Simulation summary

SrPt2As [I-42d] by DFT (PBEsol) => theoretical energy band gap 0.00 eV